Calculated properties

Q: What does the study of a defect (r²SCAN+rVV10, against HSE06's band edges, with one trapped carrier's self-interaction removed) give for Li at the Mg position (Li_Mg) in Mg5SeTe4 [P3m1]?
A: The formation energy of the dopant with the Fermi level at midgap is 0.13 eV.

Task: estimate the r²SCAN+U result for MgO3Te [Pnma].
Answer: E_f -1.94 eV per atom

Q: What does the study of doping limits (r²SCAN+rVV10, against HSE06's band edges) give for Bi2Sb2Se3Te3 [R3m]?
A: The upper limit of the Fermi level under n-type doping, measured down from the CBM is -0.04 eV.

Q: What does r²SCAN+rVV10 give for Pt2Te3 [R-3m]?
A: The shear modulus is 37 GPa and the modulus of elasticity in tension is 92 GPa.

Q: What does r²SCAN+rVV10 give for Bi2Ti4Zn [I4/mcm]?
A: The magnetization M is 0.69 μB/atom.

Task: estimate the r²SCAN+rVV10 result for Br9Cs3Sb2 [P-3m1].
Answer: elongation of the equilibrium crystal shape 1, degree of flatness of the equilibrium particle shape 1.21, largest {hkl} Wulff area fraction 46 %, area-averaged γ of the equilibrium crystal shape (ECS) 0.17 J/m2, ΔEf (5 nm particle) -1.297 eV per atom and sphericity of the equilibrium crystal shape 0.89

Task: estimate the r2SCAN result for O9Sr3W2 [C2/c].
Answer: magnetization M 0.00 μB/atom

Task: estimate the r²SCAN+rVV10 result for As3Mn4Sb [P-6m2].
Answer: E_f -0.38 eV per atom

Q: What does r2SCAN give for the (110) surface of Al3La5Ni2 [Cmcm] (without spin polarization)?
A: The work function is 2.54 eV.

Task: estimate the r²SCAN+U result for Mo2O6V [Pmn2_1].
Answer: volume per atom 11.0 Å³ per atom

Q: What does PBE0 give for Ag7Au8F32Na [I422]?
A: The E_f is -1.27 eV per atom.

Task: estimate the r²SCAN+rVV10 result for Cu2SnSe2S [Cmc21].
Answer: elongation of the equilibrium crystal shape 1.01, degree of flatness of the equilibrium particle shape 1.229, largest {hkl} Wulff area fraction 30 %, area-averaged γ of the equilibrium crystal shape (ECS) 0.44 J/m2, ΔEf (5 nm particle) -0.260 eV per atom and sphericity of the equilibrium crystal shape 0.89

Q: What does r2SCAN give for the (111) surface of GeNi2Sc [Fm-3m] (without spin polarization)?
A: The γ_surf is 1.49 J/m2.

Q: What does r²SCAN+rVV10 give for NiTi3Zn2 [P4mm]?
A: The compression modulus is 141 GPa.

Q: What does r²SCAN+U give for CaO6V3 [P4_2/nmc]?
A: The volume per atom is 10.4 Å³ per atom.

In the lab, O5Ta2 (phase not stated) shows a formation enthalpy of -488.8 kcal/mol, or -3.028 eV/atom (298 K, combustion calorimetry).
Task: estimate the r²SCAN+rVV10 result for B-O5Ta2.
Answer: E_f -3.13 eV per atom